DFT (r2SCAN) predicts that NdRhSi (P4/nmm) has a ρ of 7.55 g/cm³, an energy relative to the most stable decomposition products of 12 meV per atom and a N(E<sub>F</sub>) of 0.49 per eV per atom. r²SCAN+D4 predicts that Y<sub>2</sub>MoTe<sub>3</sub>O<sub>12</sub> (Pnma) has a ρ of 5.59 g/cm³ and an energy relative to the most stable decomposition products of -23 meV per atom. r²SCAN+rVV10 gives RbI<sub>4</sub> (P2<sub>1</sub>/c) (ISPIN = 1) a ρ of 4.23 g/cm³ and an energy of cohesion of 1.99 eV per atom. r²SCAN+rVV10 predicts that Cs4Sn2(O2)F10 (C2/m) has a ρ of 4.21 g/cm³, an energy relative to the most stable decomposition products of 90 meV per atom and an energy of cohesion of 4.08 eV per atom. r²SCAN+rVV10 predicts that BaSbS<sub>3</sub> (P2<sub>1</sub>/c) has a ρ of 4.34 g/cm³ and an energy of cohesion of 4.02 eV per atom. DFT (r2SCAN) gives Ag2CdGeS4 (Pmn21) a ρ of 4.78 g/cm³, an energy relative to the most stable decomposition products of -10 meV per atom and an energy of cohesion of 3.26 eV per atom. In experiments on it, the density is 4.8334 g/cm³ (orthorhombic, Pmn2_1, X-ray density). BEEF-vdW gives LuCuGa<sub>3</sub> (I4mm) a ρ of 8.25 g/cm³ and a N(E<sub>F</sub>) of 0.18 per eV per atom. vdW-DF3-opt2 gives LaThI<sub>6</sub> (R3) a ρ of 5.45 g/cm³, an energy relative to the most stable decomposition products of 127 meV per atom and a N(E<sub>F</sub>) of 0.93 per eV per atom. DFT (PBE) gives Ca<sub>2</sub>Pt (Fm-3m) a ρ of 5.35 g/cm³, an energy of cohesion of 3.87 eV per atom and a N(E<sub>F</sub>) of 0.28 per eV per atom. DFT (r2SCAN) gives rock-salt YSb (Fm-3m) a ρ of 5.85 g/cm³, an energy relative to the most stable decomposition products of -307 meV per atom, an energy of cohesion of 4.73 eV per atom and a N(E<sub>F</sub>) of 0.11 per eV per atom. Experiment gives it a density of 5.97 g/cm³ (298 K) and a cohesive energy of 911 kJ/mol (heats of formation). DFT (r2SCAN) gives NbRhSn (P6<sub>3</sub>/mmc) (ISPIN = 1) a ρ of 10.10 g/cm³, an energy of cohesion of 5.44 eV per atom and a N(E<sub>F</sub>) of 0.635 per eV per atom. In experiments on NbRhSn (AgAsMg type, F-43m), the density is 9.06 g/cm³ (powder, X-ray density). r²SCAN+U predicts that BaFeO<sub>3</sub> (R3m) has a ρ of 6.08 g/cm³. As measured, BaFeO3 (perovskite type) has a density of 6.303 g/cm³ (X-ray cell volume).